First-principles data

With r²SCAN+rVV10, we obtain for trigonal Nd2O2S(0001) with a hexagonal Ti(0001) overlayer a shortest nearest-neighbour distance across the interface of 1.93 angstrom and an interface dipole Δ of 2.19 eV.
With r²SCAN+rVV10, we obtain for cubic LiZnN(110) with a hexagonal Cd(10-10) overlayer a shortest nearest-neighbour distance across the interface of 2.28 angstrom and an interface dipole Δ of 0.894 eV.
With r²SCAN+rVV10, we obtain for tetragonal Cu2CdGeTe4(001) with a cubic Pd(100) overlayer a shortest nearest-neighbour distance across the interface of 2.54 angstrom and an interface dipole Δ of 0.503 eV.
Calculations on tetragonal AgIn5Se8(001) with a hexagonal WN(10-10) overlayer with r²SCAN+rVV10 yield a shortest nearest-neighbour distance across the interface of 2.37 angstrom and an interface dipole Δ of -0.00506 eV.
With r²SCAN+rVV10, we obtain for I4/m Nb5Te4(100) on I4/mmm La2O2Te(103) a shortest nearest-neighbour distance across the interface of 3.15 angstrom and an interface dipole Δ of 0.247 eV.
With r²SCAN+rVV10, we obtain for tetragonal AcOCl(001) with a cubic Al(100) overlayer a shortest nearest-neighbour distance across the interface of 3.25 angstrom and an interface dipole Δ of 0.175 eV.
Calculations on P-6m2 WC(11-20) on P42/mbc SeO2(100) with r²SCAN+rVV10 yield a shortest nearest-neighbour distance across the interface of 2.05 angstrom and an interface dipole Δ of -1.51 eV.
Calculations on P63/mmc NiSb(0001) on Pnma YAlO3(110) with r²SCAN+rVV10 yield a shortest nearest-neighbour distance across the interface of 1.84 angstrom and an interface dipole Δ of 1.25 eV.